Calculated properties

Within r²SCAN+rVV10, lanthanum and vanadium co-doped tetragonal-phase ZrO2 (P42/nmc), at 3.12% and 3.12% of cation sites, respectively (zero stress, one Zr30LaVO64 special quasirandom structure (SQS)) is found to have a density of 6.039 g/cm³ and an effective polar phonon frequency of 226 cm-1.

solid Tl(diglyme)(hfac) (molecular crystal, space group Pnma, 4 formula units per primitive cell) was studied in rev-vdW-DF2, where its density equals 2.298 g/cm³, its shortest lattice constant equals 8.283 Å, its middle lattice constant equals 10.535 Å, its longest lattice constant equals 18.072 Å and its lowest optical phonon wavenumber at Γ equals 13 cm-1.

Within rev-vdW-DF2, solid Fe(C11H5F6N3)(hfac)2 (C11H5F6N3 has SMILES FC(F)(F)c1cc(C(F)(F)F)nc(-c2ccccn2)n1) (molecular crystal, space group P21/c, 4 formula units per primitive cell) is found to have a density of 1.971 g/cm³ and a lattice constant along the unique axis of 16.174 Å.

wurtzite GaN with 16.7% Ca and 16.7% Zr on the cation sublattice ((0001)-oriented film at +2% biaxial strain, single Ga32Ca8Zr8N48 special quasirandom structure) was studied in r²SCAN+rVV10, where its density equals 5.206 g/cm³, its effective polar phonon frequency (perpendicular to c) equals 470 cm-1 and its effective polar phonon frequency (along c) equals 398 cm-1.

Within rev-vdW-DF2, solid Ru(C20H28) (C20H28 has SMILES CC(C)(C)C([c-]1cccc1)C([c-]1cccc1)C(C)(C)C) (molecular crystal, space group 61 (Pbca), unit cell of 8 formula units) is found to have a density of 1.519 g/cm³, a shortest lattice constant of 8.595 Å, a middle lattice constant of 15.286 Å and a longest lattice constant of 24.597 Å.

Within rev-vdW-DF2, solid Zn(tmeda)(C4H9)2 (C4H9 has SMILES C[CH-]CC) (molecular crystal, space group C2/c, 2 formula units per primitive cell) is found to have a density of 1.203 g/cm³ and a lattice constant along the unique axis of 9.069 Å.

Within PBEsol, randomly distributed Ti_Al substitutional defects in cubic RhAl in Pm-3m (defect-to-lattice-site ratio 6.1:100, corresponding to 12% of the aluminum positions) is found to have a density of 8.25 g/cm³ and a volume change from the perfect crystal with as many sites (uncertain by 0.5 points or more) of 1.6 %.

solid Fe(C9H11O)(C5H5) (C9H11O has SMILES CCCC([O-])=C1C=CC=C1) (molecular crystal, space group P212121, 4 formula units per primitive cell) was studied in rev-vdW-DF2, where its density equals 1.511 g/cm³, its shortest lattice constant equals 5.644 Å, its middle lattice constant equals 9.851 Å, its longest lattice constant equals 20.252 Å and its lowest optical phonon wavenumber at Γ equals 26 cm-1.

Within PBEsol, a random distribution of V on the Mo sublattice of cubic Mo in Im-3m (defect-to-lattice-site ratio 25.0:100) is found to have a density of 9.61 g/cm³ and a volume change from the perfect crystal with as many sites (uncertain by 0.5 points or more) of -3.8 %.

solid Ca(C12H26O6)(hfac)2 (C12H26O6 has SMILES COCCOCCOCCOCCOCCOC) (hypothetical molecular crystal, C2/c, primitive cell containing 4 f.u., structure prototype: the Ba analog) was studied in rev-vdW-DF2, where its density equals 1.640 g/cm³ and its lattice constant along the unique axis equals 14.256 Å.

wurtzite-type ZnS with magnesium substituted on 33.3% of the cation sites (zero stress, one Zn32Mg16S48 special quasirandom structure (SQS)) was studied in r²SCAN+rVV10, where its density equals 3.411 g/cm³, its effective polar phonon frequency (perpendicular to c) equals 301 cm-1 and its effective polar phonon frequency (along c) equals 295 cm-1.

Within PBEsol, amorphous Ru72Si18N10 (melt-quenched) (remark: a learned potential made the glass) is found to have a density of 10.2 g/cm³.

Within PBEsol, randomly distributed Sn_Si substitutional defects in orthorhombic NiSi in Pnma (defect-to-lattice-site ratio 6.2:100, corresponding to 12% of the silicon positions) is found to have a density of 6.58 g/cm³ and a volume change from the perfect crystal with as many sites (uncertain by 0.5 points or more) of 4.7 %.

Within r²SCAN+rVV10, tetragonal P42/nmc Hf0.25Zr0.75O2 with Si substituting 6.25% of the cations (zero stress, one Zr23Hf7Si2O64 special quasirandom structure (SQS)) (remark: the tetragonal cell is distorted, and is tetragonal only on average) is found to have a density of 6.900 g/cm³ and an effective polar phonon frequency of 208 cm-1.

polar o-Hf0.5Zr0.5O2 co-doped on the cation sublattice with Mg (6.25%) and W (6.25%) (zero stress, one Hf14Zr14Mg2W2O64 special quasirandom structure (SQS)) was studied in r²SCAN+rVV10, where its density equals 8.156 g/cm³ and its effective polar phonon frequency equals 304 cm-1.

Pca2_1 ZrO2:(Y,Si) with 12.5% Y and 6.25% Si on the cation sublattice and 3.12% charge-compensating V_O on the O sublattice (zero stress, one Zr26Y4Si2O62 special quasirandom structure (SQS)) was studied in r²SCAN+rVV10, where its density equals 5.727 g/cm³ and its effective polar phonon frequency equals 260 cm-1.

Within PBEsol, randomly distributed Ga_Al substitutional defects in cubic Al3Sc in Pm-3m (defect-to-lattice-site ratio 25.0:100, corresponding to 33% of the aluminum positions) is found to have a density of 4.18 g/cm³ and a volume change from the perfect crystal with as many sites (uncertain by 0.5 points or more) of -1.2 %.

Randomly distributed Sb_Cu substitutional defects in cubic Cu in Fm-3m (defect-to-lattice-site ratio 2.9:100) was studied in PBEsol, where its density equals 9.31 g/cm³ and its volume change from the perfect crystal with as many sites (uncertain by 0.5 points or more) equals 3.3 %.

amorphous-phase Ni5Al3 (melt-and-quench model, FM starting guess for the moments) was studied in PBEsol (remark: a learned potential made the glass), where its density equals 6.62 g/cm³ and its volume change from the Cmmm crystal with as many atoms (uncertain by 0.5 points or more) equals 4 %.